Computed values

| compound | case | theory | remark | result |
|---|---|---|---|---|
| substrate-free Hf0.5Zr0.5O2 film 4 cation layers thick, cut parallel to the (001) plane of the tetragonal P42/nmc crystal | indexed with a = 3.6 Å, b = 3.6 Å, c = 5.2 Å, alternating Hf/Zr layers, no adsorbates | HSE06 on r2SCAN+rVV10 geometries | this method missed its lab check; it may have no barrier to the lower form; only metastable; the k-mesh can miss a band edge | ionization energy (IE) from the bulk VBM to the mean vacuum level of the two faces 8.81 eV |
| unsupported (111) nanosheet comprising 5 cationic layers of orthorhombic Pca21-HfO2 | polar axis [001], positive face: F⁻ added, negative face: O → F, 2 each per 45 Å² | r2SCAN+rVV10 | not checked against measurements; the k-mesh can miss a band edge | ionization energy at the positive polar face 6.55 eV; IP (P⁻ surface) 6.50 eV; electron affinity of the positive polar surface 1.91 eV; χ (P⁻ surface) 1.86 eV; theoretical band gap (counting any surface states) 4.64 eV |